[rev-vdW-DF2] cyclo[C(CC)CHCHC(CH2)CHCH]* → cyclo[C(CC)CHCHC(CH)CHCH]* + H* on Ru(0001) (remark: not checked against measurements): reaction energy at infinite separation of the adsorbed species = 0.00 eV
[harmonic transition-state theory on optB88-vdW//rev-vdW-DF2] surface reaction CH2CHCHCHO_ads → CH2CHCHCO_ads + H_ads on single-crystal Rh(211) (remark: the same calculation in rev-vdW-DF2 missed its lab check on barriers): log10 of the rate constant of the forward reaction in s⁻¹ at 200 °C = 4.7, log10 of the rate constant of the forward reaction in s⁻¹ at 300 °C = 6.1, log10 of the rate constant of the forward reaction in s⁻¹ at 400 °C = 7.1, log10 k_b (s⁻¹ per site, unit coverages) at 300 °C = 7.0
[DD-PBE0 on HSE06 geometries] diamond cubic Si (Fd-3m), vacancy of Si next to interstitial F, charge -1, spin 1, about C3v symmetry (remark: such values missed their lab check; not corrected for spin contamination): axial ZFS D_SS from the spin-spin interaction alone = 655 MHz, magnitude of the zero-field splitting parameter E (spin-spin contribution only) = 0.00 MHz
[r2SCAN] Cd interstitial in carbon-doped oxide (SiCOH) with CH3:Si = 2:3, for q = +1, averaged over cells with only the lowest-energy site of each counted (remark: this method missed its lab check; the glass is a bond-switching model): nearest-neighbor distance of Cd = 2.49 Å
[rev-vdW-DF2] elementary step *Al(CH3CH(CH2)CH3)2I → *Al(CH3CH(CH2)CH3)I + *CH3CH(CH2)CH3 over the Al-terminated Al3Ti (110) facet (remark: this method puts whole depositions too far uphill): reaction energy at infinite separation of the adsorbed species = -0.29 eV
[RPBE on rescaled r2SCAN geometries] NiSi (Pnma), free-standing 1.79 nm thick (100) film, 28 atomic layers, both faces Si-terminated and cut 0.87 Å above the next Ni layer, 300 K, current along [010] (remark: not checked against measurements): ballistic conductance per unit width at E − E_F = -0.2 eV = 12.3 G₀/nm, ballistic conductance per unit width at E − E_F = -0.1 eV = 12.9 G₀/nm, ballistic conductance per unit width at E − E_F = +0.1 eV = 11.3 G₀/nm, ballistic conductance per unit width at E − E_F = +0.2 eV = 10.4 G₀/nm
[HSE06 on r2SCAN geometries] low-density non-crystalline InGaZnO4 (mass density 5.53 g/cm³), Ga atom (neighbours O at 1.86, 1.87, 1.90, 1.95 and 2.17 Å; nearest metal In at 3.04 Å; 2.59 Å from the defect) at interstitial H (charge +1; as a hydroxyl; nearest metals Ga at 2.4 Å, Ga at 2.6 Å, Zn at 2.6 Å, Zn at 2.9 Å and Ga at 3.0 Å) (remark: such values missed their lab check; a learned potential made the glass): ⁷¹Ga NMR quadrupolar coupling parameter C_Q = 30.0 MHz, η_Q = 0.07
[optB88-vdW//rev-vdW-DF2] CH3C(O)CHC(O)CO on Cu(111) (remark: the same calculation in rev-vdW-DF2 missed its lab check): ΔE_f (vs. CH4(g), H2O(g), H2(g)) = 7.20 eV
[ωB97M-V/SMD//B3LYP-D4] SiH(SiH3)2-Br + OH⁻ (Si-Br cleavage in water, cluster model of halogen-etched Si), 3 additional explicit water molecules, 1 M etchant, direct pathway without adduct formation (remark: this method missed its lab check; rough, as its top isn't a saddle): maximum Gibbs energy rise from the reactants or any minimum to a later transition state at 25 °C = 34.5 kJ mol⁻¹, per-bond log10 TST rate (rate in s⁻¹) for 1 M etchant at T = 25 °C = 6.7, per-bond log_10(k_TST/L mol⁻¹ s⁻¹) at 25 °C in the dilute limit = 6.7
[r2SCAN] amorphous indium gallium zinc oxide with an atomic ratio of In:Ga:Zn = 3:1:1, In atom (bonded to 5 O; 3.62 Å from the defect) at an O vacancy holding one H (charge -1; as H on metal; the missing O was bonded to 3 In; nearest metals In at 1.8 Å, In at 2.0 Å, In at 2.5 Å, Zn at 2.6 Å and In at 3.6 Å) (remark: such values missed their lab check, which had only other elements; a learned potential made the glass; metals trap two of the electrons, and in HSE06 such forms are almost never as stable as charge +1): quadrupole coupling constant C_Q of ¹¹⁵In = -303 MHz, η_Q = 0.83
[one-shot HSE06 on r2SCAN+rVV10 orbitals and geometries] polar o-phase (Pca21) Hf0.5Zr0.5O2 (001) film with 6 layers of metal ions and vacuum on both sides, polar c axis, alternating Hf and Zr planes, 2 HF adsorbed on each surface per 26 Å² cell, surfaces labeled by the as-cut polarization (remark: not checked against measurements; the film left that phase as it relaxed, and what it became depends on the search; rough, as the bare film leaves this phase): E_ads per HF on the clean slab (negative if exothermic) = -2.067 eV
[r2SCAN+rVV10] NH2-terminated α-cristobalite SiO2(101) (4.9 NH2/nm²), band of the N-H stretch of NH2 bonded to Hf and Si (the lower in wavenumber of 2 such; one mode per cell) at the reacting site after the step N-H* + HfCl4 → N-HfCl3* + HCl, 1.6 nm² per periodic cell (remark: not checked against measurements; one of several forms of this termination; the product may have lower forms): infrared intensity per cell for polarization perpendicular to the surface = 0.0 km/mol
[r2SCAN+rVV10] free-standing rock-salt (Fm-3m) MgO(110) slab with 16 cation layers, uncovered surfaces (remark: not checked against measurements): average bond length d_avg in cation layer 7 from the surface (mean of both sides of the slab) = 2.094 Å, average bond length d_avg in cation layer 8 from the surface (mean of both sides of the slab) = 2.094 Å
[DD-RSH-CAM] In4AsP3 (P-43m), interstitial Si, an ordered alloy (remark: this charge state isn't settled): minimum Si–P interatomic distance in charge state +2 = 2.45 Å
[harmonic transition-state theory on rev-vdW-DF2] C2H4* + O* -> CH2CH* + OH* on Co (0001) (remark: this method missed its lab check on barriers): lg(k_f/s⁻¹) at 200 °C, site-normalised, unit coverages = 2.0, lg(k_f/s⁻¹) at 300 °C, site-normalised, unit coverages = 3.9, lg(k_f/s⁻¹) at 400 °C, site-normalised, unit coverages = 5.2, log10 k_b (s⁻¹ per site, unit coverages) at 300 °C = 6.4
[r2SCAN+rVV10//rev-vdW-DF2] Ir(EtCp)(cod) adsorbed on Al/Ir-terminated IrAl(110) precovered with 4.5 Al per nm², 1.79 nm² cell, cod: 1,5-cyclooctadiene (remark: the same calculation in rev-vdW-DF2 missed its lab check on clean surfaces): E_ads (negative if bound) = -3.14 eV
[ωB97X-D3(BJ)] gaseous TiCl3(OiPr), name: trichloro(isopropoxo)titanium: centre-to-ligand Ti–Cl distance = 2.187 Å, titanium–oxygen distance = 1.712 Å, narrowest Cl–Ti–Cl angle = 109 °, widest angle at titanium between two Ti–Cl bonds = 111 °, minimum Cl-Ti-O angle = 108 °, ∠(Cl–Ti–O)_max = 110 °
[RPBE + defect scattering theory] LiAl3 (Pm-3m), Al-site vacancy (remark: not checked against measurements): dρ_0/dc (c → 0) = 6.04 μΩ cm per at.%
[PBEsol on r2SCAN geometries] Au (Fm-3m), Rh substituting for Au at the unstable stacking fault for 1/6[11-2] slip on (111) (remark: not checked against measurements): ΔE_seg (site adjacent to the fault plane, nearest position, negative = segregation favored) = 0.132 eV, minimum segregation energy among sites near the fault, negative if attractive = 0.012 eV
[HSE06-D3//r2SCAN+rVV10] H2S adsorbed on OH-terminated 4H-SiC(0001), with one OH on each top Si atom, molecular adsorption, coverage 1.02 nm⁻² (remark: not checked against measurements; an idealized termination): adsorption energy E_ads (negative = exothermic) = -0.25 eV
[HSE06] α-Al2O3 (R-3c), Pt interstitial, ground-state configuration in each charge state (remark: not checked against measurements): relaxation volume in charge state +1 with the Fermi level at the valence band maximum = 21.2 Å3, relaxation volume in charge state +1 with the Fermi level at the conduction band minimum = 29.4 Å3
[LDA] wz-Zn0.67Mg0.33O with Sn and compensating vacancies on 2.08% and 2.08% of the cation lattice sites, respectively, zero external stress, random alloy modelled by one Zn30Mg16SnO48 SQS, no domain walls (remark: the same calculation in r2SCAN+rVV10 missed its lab check; uncertain, as one strain is very soft; linear only in small strains; functionals disagree widely): piezoelectric charge constant d33 = 98.6 pm/V
[ωB97M-V//ωB97X-D3(BJ)] the gas-phase dissociation BCl2(OtBu)⁻ → BCl(OtBu) + Cl⁻ (remark: not checked against measurements; the ion is at best metastable; a dipole-bound anion wouldn't show in this basis): dissociation energy D_0 = 1.19 eV
[optB88-vdW//rev-vdW-DF2] CH3C(CH)O adsorbed on Al/Rh-terminated RhAl(110) (remark: the same calculation in rev-vdW-DF2 missed its lab check): ΔE_f (vs. CH4(g), H2O(g), H2(g)) = 2.44 eV
[LDA + Kubo-Greenwood on PBEsol geometries] W (Im-3m), randomly placed interstitial C atoms, 12.0 per 100 lattice sites, atoms at rest, averaged over directions (remark: not checked against measurements; spin-orbit coupling, which is left out, would probably raise it): residual electrical resistivity = 61.7 μΩ-cm, residual electrical resistivity normalized by defect concentration = 5.1 μΩ cm per % of sites
[B3LYP-D4/C-PCM with no outer waters] [Mn(C2H7NO)(H2O)4]²⁺(aq), octahedral, sextet, ligand bound by 1 alcohol OH and 1 amine N, protonated at coordinated alcohol O; ligand, in any protonation state: ethanolamine: internuclear distance between the most positively charged H and the O bonded to it = 0.971 Å, ZPE = 515.2 kJ mol⁻¹, Mn coordination number = 6
[r2SCAN-D4//ωB97X-D3(BJ)] dissociative attachment process e + AlH2(SH) → H⁻ + AlH(SH) in the gas phase (remark: not checked against measurements): thermodynamic threshold (T = 0 K) = 2.70 eV
[HSE06 on r2SCAN geometries] amorphous In-Ga-Zn oxide (In:Ga:Zn = 1:1:4), Zn atom (with a share of the trapped electrons; neighbours O at 1.98, 2.03 and 2.03 Å; nearest metal Zn at 2.52 Å; 1.76 Å from the defect) at an O vacancy (charge 0; the missing O was bonded to 4 Zn; nearest metals Zn at 1.5 Å, Zn at 1.8 Å, Zn at 1.9 Å, Zn at 3.2 Å and Zn at 3.3 Å) (remark: such values missed their lab check; a learned potential made the glass): ⁶⁷Zn NMR quadrupolar coupling parameter C_Q = 12.7 MHz, η_Q = 0.57
[r2SCAN with a full core hole] amorphous In-Ga-Zn oxide (In:Ga:Zn = 1:1:2), O atom (neighbours Zn at 1.95 Å (which has 5 O), Zn at 1.96 Å (4 O), Zn at 2.07 Å (4 O), In at 2.20 Å (4 O); 3.38 Å from the defect) at an O vacancy (charge 0; the missing O was bonded to 2 In and 2 Zn; nearest metals Zn at 1.7 Å, In at 1.7 Å, In at 2.3 Å, Zn at 3.0 Å and Ga at 3.5 Å), 1 eV broadening, energy scale calibrated to ZnO's measured peak (remark: such values missed their lab check; a learned potential made the glass; the structure isn't a minimum in HSE06): O K-edge absorption threshold (taken at a cross-section of 0.25 Mb) = 531.98 eV, E_centroid (O K-edge XAS, 528–548 eV) = 538.65 eV, location of the 1st of 3 maxima in the O K-edge absorption cross-section = 534.8 eV, hν at the 2nd of 3 O K-edge absorption maxima = 538.3 eV, oxygen K-edge NEXAFS peak position (3rd peak out of 3) = 545.3 eV
[PBEsol on HSE06 geometries] rutile SnO2 (P42/mnm), N on O's site, charge +1, spin 1, about Cs symmetry (remark: such values missed their lab check; this charge is never the stable one; not corrected for spin contamination): axial ZFS D_SS from the spin-spin interaction alone = 30125 MHz, magnitude of the zero-field splitting parameter E (spin-spin contribution only) = 753 MHz
[r2SCAN+rVV10 on r2SCAN geometries] extra Na atom in porous organosilicate glass (SiCOH) with two methyl groups to three Si, for q = 0, averaged over cells with only the lowest-energy site of each counted (remark: not checked against measurements; the glass is a bond-switching model): formation energy with μ_Na = E(bulk Na) = 0.68 eV, formation energy with μ_Na set to the energy of an isolated Na atom = -0.45 eV
[PBEsol] Al0.75Sc0.25N, layered hexagonal, buckling suppressed by constraint, La dopant on 8.33% of cation sites, lattice-matched in plane to wurtzite (0001), biaxially strained by 0%, one SQS supercell (Al32Sc12La4N48) (remark: not checked against measurements): energy relative to the wurtzite film = 295.6 meV per formula unit